## Ac2AgAu3 in Pmm2
DFT (r2SCAN) results
plasma energy: 4.87 eV
root mean square (RMS) electron velocity on the Fermi surface: 6.67 ×10⁵ m/s
ρ0 × λ: 14.7 ×10⁻¹⁶ Ω m²
min. plasma freq.: 3.98 eV
largest principal value of ωp: 5.27 eV
ρ × λ (best axis): 12.8 ×10⁻¹⁶ Ω m²

## WFeB3 in Cmcm
DFT (r2SCAN) results
plasma energy: 3.92 eV
root mean square (RMS) electron velocity on the Fermi surface: 3.82 ×10⁵ m/s
ρ0 × λ: 13.0 ×10⁻¹⁶ Ω m²
min. plasma freq.: 3.26 eV
largest principal value of ωp: 4.40 eV
ρ × λ (best axis): 10.6 ×10⁻¹⁶ Ω m²